Task: estimate the BEEF-vdW result for Ta3TiV2Cu2 (Pmm2).
Answer: magnetic moment per atom 0.1 μB per atom

Task: estimate the LDA (VWN) result for CoNiMn2 (P4/mmm).
Answer: magnetic moment per atom 2.2 μB per atom

Task: estimate the r²SCAN result for VFeCoGa (F-43m) (remark: doubtful).
Answer: magnetic moment per atom 0.3 μB per atom

Task: estimate the HSE06 result for cobalt metastannate (CoSnO3) (R-3).
Answer: magnetic moment per atom 0.6 μB per atom